Computed values

Compound  System  Functional  Result
HCHO on unpassivated, bare W(110)  undissociated, 0.88 molecules/nm²  vdW-DF2  length of the shortest adsorbate-to-surface O-W bond 2.13 Å
EtOH adsorbed on bare monoclinic WO3(001)  undissociated, 0.92 molecules/nm²  r2SCAN+rVV10  length of the shortest adsorbate-to-surface O-W bond 2.25 Å; shortest hydrogen bond (O-H···O), adsorbate H to acceptor 1.90 Å; maximum change in C–O bond length upon adsorption 0.028 Å; maximum change in O–H bond length upon adsorption 0.014 Å; maximum change in C–H bond length upon adsorption -0.010 Å